Computed values

Formula & Symmetry & System & Method & Result & experiment \\
\hline
NiAgCu4Al2 & R3m & -1.6% uniaxial strain along [11-20] & PBEsol & lattice constant a 4.169 Å; lattice constant c 20.36 Å; density 7.857 g/cm³; mean distance to the nearest neighbour 2.481 Å; shortest distance from Ni to its first shell of neighbours 2.462 Å; longest distance from Ni to its first shell of neighbours 3.041 Å & - \\
WTaS$_{4}$ & - & 2D sheet, +3% uniaxial strain along a shortest lattice vector & PBE & lattice constant a 3.371 Å; lattice constant b 5.635 Å; mean distance to the nearest neighbour 2.439 Å; height between the outermost atoms 3.110 Å; shortest distance from W to its first shell of neighbours 2.419 Å; longest distance from W to its first shell of neighbours 2.453 Å & - \\
BiSnCuAu & #10 & +1.6% uniaxial strain along [010] & PBE & lattice constant a 5.335 Å; lattice constant b 4.517 Å; lattice constant c 7.632 Å; density 10.62 g/cm³; mean distance to the nearest neighbour 2.750 Å; shortest distance from Au to its first shell of neighbours 2.667 Å & - \\
KNO3 phase IV & Pnma & - & LDA & lattice constant a 5.880 Å; lattice constant b 5.263 Å; lattice constant c 8.926 Å; density 2.431 g/cm³; mean distance to the nearest neighbour 1.540 Å; shortest distance from O to its first shell of neighbours 1.252 Å & a = 5.41 Å (oP20, on the paper's own axes), density 2.11 g/cm³ (orthorhombic, 298 K) \\